1. tetragonal ordered MgSe₀.₈Te₀.₂ (space group #139): DFT-HSE06 calculated smallest direct gap 2.343 eV, median energy of the optical transitions 6.150 eV
2. trigonal RaP₂O₆ (space group #162): M05 calculated smallest direct gap 7.238 eV
3. monoclinic In₂STe₂ (space group #12): r2SCAN+D3(BJ) calculated smallest direct gap 1.674 eV
4. monoclinic Y₂C₃N₆ (space group #12), -2.4% biaxial strain in the (001) plane: DD-r2SCANH calculated smallest direct gap 4.379 eV
5. rhombohedral CdPb₃Se₂Te₂ (space group #166), +0.75% biaxial strain in the (11-20) plane: DFT-PBEsol calculated smallest direct gap 0.709 eV
6. hexagonal ScRbS₂ (space group #194), on the lattice of CsScS2: revM06 calculated smallest direct gap 4.474 eV
7. triclinic Ca₂Sb₃AsP₂ (space group #1): DFT-HSE06 calculated smallest direct gap 0.741 eV
8. alpha-GaAgO₂: DFT-HSE06 calculated smallest direct gap 3.457 eV [measured: GaAgO2 (β, cristobalite structure, Pna21): band gap 2.18 eV]